First-principles data

crystal; space group; case; theory; remark; result
Al₂CuPd; P4/mmm; neutral Pd-site vacancy (VPd), 32-atom simulation cell; PBEsol; -; near-Fermi-level density of states (DOS, window half-width ≈ 0.4 eV) 0.223 states/eV per atom
(100) NaO₂Cl surface; C2/c; 5.8 Å thin film; HSE12; doubtful: it includes the strain energy of another functional's geometry; E_surf 0.12 J m-2